crystal & symmetry & system & measured & theory & E_vac − E_F [eV] \\
\hline
LaAu & - & (110)-oriented slab, about 10 Å thick & - & LDA & 3.1 \\
cubic Be2MnCo & Fm-3m & (110) surface plane, 7.4 Å film & - & GGA-PBE & 4.8 \\
NbW2Mo2 & Fmm2 & (010) surface, 4.5 Å film & - & GGA-PBEsol & 4.6 \\
MnP-type PdSi & Pnma & (100) surface, 11.2 Å film & - & GGA-PBE & 4.8 \\
orthorhombic TiCoSi & Pnma & (100) surface plane, 12.1 Å film & - & GGA-PBEsol & 4.9 \\
orthorhombic PtPdSi2 & Pmc21 & (010) surface plane, 6.0 Å film & - & GGA-PBE & 4.8 \\
rhombohedral Ru2N & R-3m & (11-20) surface plane, 6.8 Å film & - & GGA-PBEsol & 4.7 \\
tetragonal Sr2CuO4 & I4/mmm & (001) surface plane, 12.1 Å film & - & r²SCAN & 3.9 \\
hexagonal AgAl & P-6m2 & (11-20) surface plane, 8.9 Å film & - & GGA-PBE & 4.1 \\
rhombohedral PtCoOSe & R3m & (11-20) surface plane, 6.1 Å film & - & GGA-PBE & 4.8 \\
orthorhombic Sr2Pt2Cd & Immm & (100) surface plane, 6.8 Å film & - & GGA-PBEsol & 3.2 \\
B1 YN & - & (110) surface plane, 5.2 Å film & - & GGA-PBE & 2.8 \\
ordered Zr0.5Ti0.5Te0.25Se1.75 & - & two-dimensional structure & - & LDA & 5.4 \\
Zr2CoP & P21/m & (010) surface, 3.6 Å film & - & LDA & 3.8 \\
hexagonal WN & P-6m2 & (11-20) surface plane, 11.4 Å film & WN (phase not stated): work function 5 eV (capacitor top electrode material) & LDA & 4.7 \\
rhombohedral AgSnTeSe & R3m & (11-20) surface plane, 6.3 Å film & - & WC & 4.6 \\